According to r2SCAN+U, RbFeMo2O8 [P-3m1] has a heat of formation of -1.98 eV per atom.
According to r2SCAN meta-GGA, LaScS₃ [Pnma] (T = 300 K) has a frequency below which phonons contribute 50% of κL of 60 cm-1 and a frequency below which phonons contribute 90% of κL of 240 cm-1.